formula & space group & functional & atomic volume [A^3/atom] \\
\hline
Hf$_{6}$PtSn & Pm$\bar{3}$ & r2SCAN & 20.5 \\